First-principles data

Calculations on an In atom (bonded to 6 O at 2.13 to 2.43 Å) in amorphous ternary oxide containing indium and gallium in a mole ratio of 3 to 1 (defect-free, melt-quenched sample 3) with LAK on r2SCAN geometries (remark: such values missed their lab check, which had only other elements; a learned potential made the glass) yield a quadrupole coupling C_Q of ¹¹⁵In of 114 MHz.
With r2SCAN, we obtain for an In atom (bonded to 5 O; to 6 O without the defect; 2.60 Å from the defect) at an O vacancy holding one H (charge +1; as H on metal; the missing O was bonded to 3 In and 1 Ga; nearest metals In at 2.1 Å, Ga at 2.1 Å, In at 2.4 Å, In at 2.6 Å and In at 3.3 Å) in amorphous ternary oxide containing indium and gallium in a mole ratio of 2 to 1 (remark: such values missed their lab check, which had only other elements; a learned potential made the glass) a quadrupole coupling C_Q of ¹¹⁵In of -208 MHz and a field-gradient asymmetry η of 0.74.
Calculations on the reaction Hf(NEtMe)4 → HfC12H32N4(H)* (in which the surface's O-H bond parts, with what it took from the surface in brackets; Hf(NEtMe)4 = tetrakis(ethylmethylamido)hafnium) at a full inhibitor layer of butanethiol (bound by BuSH + OH* → C4H9S* + H2O; 3.3 per nm²) on amorphous HfO$_2$ surface bearing 6.7 OH groups per nm² (A = 1.19 nm² per cell) with HSE06-D3(BJ)//r2SCAN+rVV10 (remark: not checked against measurements; from a constrained structure, not a true saddle; one patch of a glass that a learned potential made; the top may be a constrained point on the way into the layer) yield a transition-state energy (relative to the separated reactants) of -0.30 eV and a shift of the transition-state energy by the inhibitor (inhibited less uninhibited surface, each at its best site) of 1.45 eV.
Calculations on L12 InMg$_3$ (No. 221) ((111)-oriented single crystal, current direction [10-1], completely diffuse boundary scattering at the surfaces) with r2SCAN + a Boltzmann size-effect model (remark: not checked against measurements; its bulk resistivity comes from a calculation that missed its lab check) yield a square-wire resistivity at 295 K (5 nm wide) of 22.7 μΩ cm, a square-wire resistivity at 295 K (10 nm wide) of 14.7 μΩ cm and a square-wire resistivity at 295 K (20 nm wide) of 10.5 μΩ cm.
Calculations on cyclo[C(CH)CHCHCHCH] on Si-terminated PtSi(011) (axes b < a < c) with rev-vdW-DF2 yield a net Bader charge on the adsorbate of -1.20 e, a work function change on adsorption (one adsorbate per 1.58 nm²) of -0.44 eV and a highest harmonic wavenumber of the adsorbate of 3137 cm-1.
With a collision-limit estimate on ωB97M(2)//PBE0-D3(BJ) with Lindemann falloff, we obtain for the gas-phase reaction SiBr2 → SiBr + Br (remark: not checked against measurements) a log10 of an upper bound on the rate constant in s⁻¹ (300 °C, in 100 Pa of N2) of -23.0.
With r2SCAN+rVV10//rev-vdW-DF2, we obtain for the surface step CH$_2$CHCH$_2$O* + O* → CH$_2$CHCHO* + OH* on the (0001) face of ruthenium (remark: not checked against measurements) a reaction energy (each species adsorbed separately) of 0.33 eV.
Calculations on an isolated system of one neutral oxygen atom and one neutral copper atom (head-on approach along the lowest potential curve found, at the stated c.m. energy) with scalar-relativistic PBE0 (remark: not checked against measurements) yield a distance of closest approach (at 1000 eV) of 0.3861 Å and a distance of closest approach (at 3000 eV) of 0.2425 Å.